[GGA-PBEsol] Al5P3O3 (Pmm2, No. 25): V/N = 18 Å³/atom
[PET-OMAD-S (machine-learned potential)] AgGa3 (P4/mmm): V/N = 17 Å³/atom
[HSE] FrRuCl6 (R-3) (remark: not the ground state): V/N = 32 Å³/atom
[GGA-PBEsol] Mg2CdTeSe2 (Cc): V/N = 29 Å³/atom